Computed values

Task: estimate the DFT (r2SCAN) result for ScIrZnGa (space group F-43m, #216).
Answer: Sc 3d orbital occupancy per atom 2.2, normalized first moment of the occupied Sc 3d projected density of states about E<sub>F</sub> -2.48 eV, Ir 5d orbital occupancy per atom 8.2, normalized first moment of the occupied Ir 5d projected density of states about E<sub>F</sub> -2.64 eV, Zn 3d orbital occupancy per atom 9.9 and normalized first moment of the occupied Zn 3d projected density of states about E<sub>F</sub> -7.46 eV

Q: What does r2SCAN+U+rVV10 give for NaTl2TiI6 (space group P1)?
A: The magnetic moment per atom is 0.10 μB per atom.

Q: What does r2SCAN+rVV10 give for CuC<sub>5</sub>NH<sub>3</sub>I<sub>4</sub> (space group P-1, #2)?
A: The shortest I–I distance is 2.76 Å.

Task: estimate the DFT (r2SCAN) result for Zr<sub>4</sub>W<sub>2</sub>C<sub>3</sub>P<sub>3</sub> (space group C2/c, #15).
Answer: free-carrier plasma frequency 2.76 eV, v<sub>F</sub>,rms 4.01 ×10⁵ m/s, ρ<sub>0λ</sub> product 27.0 ×10⁻¹⁶ Ω m², ħω_p,min 2.52 eV, maximum Drude plasma frequency 2.97 eV and product of bulk resistivity and mean free path (ρ<sub>0λ</sub>) along the optimal axis 23.7 ×10⁻¹⁶ Ω m²

Task: estimate the DFT (r2SCAN) result for MgMnRu<sub>2</sub>C (space group P4/mmm, #123).
Answer: avg. Bader vol. (Mg) 5.4 Å^3, avg. Bader vol. (Mn) 12.2 Å^3, avg. Bader vol. (Ru) 19.4 Å^3 and avg. Bader vol. (C) 8.4 Å^3

Q: What does r2SCAN+rVV10 give for Au<sub>2</sub>HfBr<sub>6</sub> (space group C2/c, #15)?
A: The minimum Au–Br interatomic distance is 2.44 Å and the minimum Hf–Br interatomic distance is 2.47 Å.

Task: estimate the DFT (r2SCAN) result for Cs2LiAsI6 (space group Fm-3m).
Answer: r²SCAN bandgap excluding SOC 1.66 eV

Task: estimate the DFT (r2SCAN) result for Hf2GeAs (space group P4/mmm).
Answer: formation energy from the elements -0.91 eV atom⁻¹